Simulation summary

bare TiN(100) surface versus an amorphous SiO2 surface with 4.1 OH per nm², initial uptake of MoOCl4 after the inhibitor acetylacetone (enol) (100 Pa; a full layer wherever it stays), partial pressure of the precursor: 10 Pa
functional: transition-state theory on r²SCAN+rVV10 (no better than guessing on published processes)
remark: this method missed its lab check on sticking probabilities; first steps on ideal surfaces, not a film's selectivity; one patch of a glass that a learned potential made; the slab has a lower form; this approach missed its lab check on selectivity; uptake on TiN(100) may be too high
log10 of the uptake rate ratio, TiN(100) versus SiO2, 250 °C: 1.2
log10 of the uptake rate ratio, TiN(100) versus SiO2, 400 °C: 1.8